{"formula": "2H-PbI2", "sg": "P-3m1", "case": "Bi_Pb, -0.75% biaxial strain in the (0001) plane, 1/9 doping", "xc": "PBEsol+D3(BJ)", "remark": "doubtful: it includes the strain energy of another functional's geometry", "substitutional energy [eV]": 1.80}